DFT results

Crystal & Space group & System & Theory & Remark & Result \\
\hline
amorphous oxide with a metal composition of In:Ga:Zn = 1:3:6 & - & Ga atom (neighbours O at 1.84, 1.85 and 1.93 Å; nearest metal Zn at 2.99 Å; 1.85 Å from the defect) with the most spin in its sphere at an O vacancy (charge +1; the missing O was bonded to 2 Ga and 2 Zn; nearest metals Ga at 1.8 Å, Zn at 1.9 Å, Ga at 2.4 Å, Zn at 2.4 Å and Ga at 3.5 Å) & LAK on r²SCAN geometries & not checked against measurements; a learned potential made the glass; the isotropic part lacks core polarization; this form is never the stable one in HSE06 & isotropic hyperfine parameter for ⁶⁹Ga 2655 MHz; ⁶⁹Ga hyperfine tensor principal component with the smallest absolute value 2576 MHz; ⁶⁹Ga hyperfine principal value (intermediate in magnitude) 2577 MHz; largest-magnitude principal component of the gallium-69 hyperfine interaction 2811 MHz \\
a-Si3N4 surface bearing 4.3 NH2 groups and 4.3 NH groups per nm² & - & reaction N-H* + Ru(PhEt)(Et-chd) → N-Ru(Et-chd)(PhEt·H)* (Ru(PhEt)(Et-chd) = (1-ethyl-1,4-cyclohexadiene)(ethylbenzene)ruthenium) at a full inhibitor layer of acetylacetone (enol) (bound by Hacac + NH2* → C5H7O2* + NH3; 3.4 per nm²), less one molecule per cell,, surface cell area 1.16 nm² & r²SCAN+rVV10 & one patch of a glass that a learned potential made; the slab has a lower form & Bader charge on the reacting N atom in the transition state -1.73 e; Bader charge on the reacting H atom in the transition state 0.25 e; Bader charge on the reacting Ru atom in the transition state 0.71 e; Bader charge on the reacting C atom in the transition state -0.10 e \\
free-standing 1T-SnS2 monolayer with Zn at the Sn site & - & - & rev-vdW-DF2 & a lower bound, as the guest's own compounds aren't counted; not checked against measurements & E_f(q = 0), Sn-rich, μ_Zn = μ(hcp Zn) 1.33 eV; E_f(q = 0), S-rich, μ_Zn = μ(hcp Zn) 0.22 eV \\
dissociation of adsorbed Mo(CO) into adsorbed Mo and adsorbed CO on the Si-terminated (112) surface of tetragonal MoSi2 & - & - & RPBE//rev-vdW-DF2 & - & barrier height from the adsorbed reactant to the transition state 1.35 eV \\
the gas-phase dissociative electron attachment e⁻ + POF3 → PF3⁻ + O & - & - & PBE0-D3(BJ)//ωB97X-D3(BJ) & not checked against measurements & thermochemical onset at 0 K 5.68 eV \\
wurtzite GaN & P63mc & N on Ga's site, net spin 1 μB at charge +3 and 0 μB at charge +2 & HSE06 & such values missed their lab check & relaxation energy in charge state +3, from the equilibrium geometry of charge state +2 0.67 eV; HR factor, q = +3, starting at the q = +2 geometry 17; effective phonon frequency ħΩ for charge state +3 in the +3/+2 configuration coordinate diagram 35 meV; relaxation energy in charge state +2, from the equilibrium geometry of charge state +3 0.71 eV; HR factor, q = +2, starting at the q = +3 geometry 17; effective phonon frequency ħΩ for charge state +2 in the +3/+2 configuration coordinate diagram 36 meV \\
reaction Ru(EtCp)2* → Ru(cyclo[C(CHCH3)CHCHCHCH])(EtCp)* + H* on Ru(0001) precovered with 7.5 NH per nm² & - & supercell area of 1.59 nm² & rev-vdW-DF2 & this method missed its lab check on clean surfaces' barriers & barrier height from the adsorbed reactant to the transition state 1.16 eV \\
cleavage of the Si–Sn bond by aqueous OH⁻ in the SiF3-SnH3 cluster model of SiGeSn & - & 3 additional explicit H₂O, etchant at 1 mol L⁻¹, associative reaction path & ωB97M-V/SMD//B3LYP-D4 & this method missed its lab check; rough, as its top isn't a saddle & Gibbs free energy barrier at 25 °C (largest rise from the reactants or any preceding minimum) 35.8 kJ/mol; log10(k_Eyring/s⁻¹) per bond at 25 °C with 1 mol/L etchant 6.5 \\
H interstitial in low-density amorphous InGaZnO4 (5.24 g/cm³) & - & 168-atom cell, configuration 2, Fermi energy at the conduction band edge, ½H2 reference & HSE06 & a learned potential made the glass; not checked against measurements & formation energy of the energetically most favourable site, charge +1 -0.75 eV; formation energy at the most stable site in charge state -1 (hydride only at charge -1) 0.68 eV \\
aqueous-phase ligand exchange equilibrium [Ru(H2O)6]³⁺ + C3H4N2 ⇄ [Ru(C3H4N2)(H2O)5]³⁺ + H2O & - & ligand, in any protonation state: pyrazole & ωB97M-V/SMD//B3LYP-D4 with no outer waters & this method missed its lab check; the method's mean absolute error on like measurements is 8.1 log units & log10 K_assoc at T = 25 °C 9.7; standard reaction Gibbs energy at 25 °C -55.5 kJ/mol \\
CO adsorbed on bare Ge(100), with buckled dimers (p(2×2)) & - & coverage 0.78 per nm², intact & RPBE-D3//r²SCAN+rVV10 & the same calculation in r2SCAN+rVV10 missed its lab check & adsorption energy E_ads (negative = exothermic) -0.53 eV \\
bare, unpassivated amorphous Al2O3 & - & Cl atom (in Cl3Hf; bonded to Hf; Cl-Hf 2.30 Å) of reacted HfCl4 (split into Cl3Hf (on Al and O) and Cl (on Al)), at a coverage of 0.90/nm² & HSE06 ΔSCF on r²SCAN+rVV10 geometries & its lab check passed, but had no case like this; one small patch, and a learned potential made the glass; other products may be lower & Cl 2p3/2 binding energy (referenced to the vacuum level of the adsorbate-free surface, calibrated to one measured line) 205.48 eV \\